When ReBrCl3 (Pbca) is calculated with r2SCAN+rVV10, the volume is 25.6 Å³/atom.

When Sn2ScSbS6 (P-1, No. 2) is calculated with HSE06+D3, the computed bandgap energy is 0.28 eV.

When RuTiS3 (R-3, No. 148) is calculated with r2SCAN+rVV10, the volume is 16.5 Å³/atom.

When MoTiSi2 (Pnma, No. 62) is calculated with DFT (r2SCAN), the net spin moment is 0.00 μB/atom.

When the (11-21) surface of InGaSbAs (P3m1) is calculated with r2SCAN+rVV10, the surface formation energy is 0.49 J m⁻².

We ran hybrid DFT (HSE06) on NaTiSi2O6 (C2/c) and found that its computed bandgap energy is 2.80 eV.

When LiLuO2 (I41/amd) (compare: structure) is calculated with DFT (PBEsol), the PBEsol equilibrium volume is 11.70 Å³/atom and the E_f (PBEsol) is -2.987 eV per atom.

When Mo4Al2O9 (P-3c1, No. 165) is calculated with r2SCAN+U, the shear modulus μ is 98 GPa and the Young's modulus E is 255 GPa.